{"formula": "methyl-terminated amorphous SiO2 with residual OH (2.8 Si-CH3 and 1.4 OH per nm²), a model of SiOCH", "case": "reaction [C5H9N2]* + RuO4 → [C5H9N2]O2RuO2* at a full inhibitor layer of 1,3-dimethylimidazol-2-ylidene (bound by IMe + H* → C5H9N2*; 0.7 per nm²), 1.45 nm² cell", "xc": "r²SCAN+rVV10", "remark": "not checked against measurements; an unconfirmed saddle; one patch of a glass that a learned potential made; the slab may have a lower form", "apparent activation energy relative to the separated reactants [eV]": 0.22, "barrier height measured from the adsorbed state [eV]": 0.71}